wurtzite GaN [P63mc], Mn on Ga's site next to interstitial F, in its lowest form at each charge | HSE (remark: not checked against measurements) | charge-state transition level (+/0) referenced to the VBM 0.50 eV | rate of change with pressure of E$_{T}$ − E$_{V}$ for the (+1/0) level 4 meV/GPa | shift per unit pressure of the (+1/0) trap depth measured from the conduction band edge, E$_{C}$ − E$_{T}$ 34 meV/GPa
β-Si$_{3}$N$_{4}$(0001) slab terminated by 6.0 NH$_{2}$ and 6.0 NH per square nanometer of surface, C atom (in a molecule with no bond to the surface; bonded to H, 2 C and Hf; one of 8 alike) of intact adsorbed Hf(MeCp)2Me(OMe), at a coverage of 0.67/nm² | HSE06 ΔSCF on r2SCAN+rVV10 geometries (remark: its lab check passed, but had no case like this) | E$_{B}$(C 1s) (adsorbate-free surface E$_{vac}$ = 0, calibrated to one experimental line) 288.90 eV
amorphous phase of In-Ga-Zn-O with 1:1:4 cation stoichiometry, Zn atom (with a share of the trapped electrons; neighbours O at 1.95, 2.03 and 2.05 Å; nearest metal Ga at 2.41 Å; 2.92 Å from the defect) at an O vacancy holding one H (charge -1; as H on metal; the missing O was bonded to 2 Ga and 2 Zn; nearest metals Zn at 1.3 Å, Ga at 1.9 Å, Ga at 2.4 Å, Zn at 2.5 Å and Zn at 2.9 Å) | r²SCAN (remark: not checked against measurements; a learned potential made the glass; metals trap two of the electrons, and in HSE06 such forms are almost never as stable as charge +1; without the cell's charged background, about 0.2 eV higher per unit of positive charge; with the core hole its sign may differ) | initial-state chemical shift of the Zn 1s binding energy from its mean in the defect-free film 0.56 eV | initial-state chemical shift of the Zn 1s XPS binding energy from the same atom's defect-free value 0.13 eV
thermal atomic layer deposition of Al$_{3}$Sc from ScBr$_{3}$, followed by Al(CH$_{3}$)$_{3}$ and then H$_{2}$, on the mixed Al/Sc-terminated Al$_{3}$Sc(111) surface, doses: 10 Pa for 2 s then 100 Pa for 10 s then 100 Pa for 10 s, with 5 s purges | a mean-field microkinetic model on RPBE//rev-vdW-DF2 (worse than guessing on published processes) (remark: this model missed its lab check; saturation is unsure, as dense layers rebuild the surface; no growth of Al3Sc, with solid C favoured; that may be false, as this functional puts deposition too far uphill; not yet steady) | net growth per cycle (GPC) of Al at 200 °C 0.047 atoms/nm²